First-principles data

tetragonal CuAg₂ (space group P4/nmm), (001) facet, 11.1 Å film by DFT-PBEsol → density of states within about 0.2 eV of the Fermi level 0.286 states/eV per atom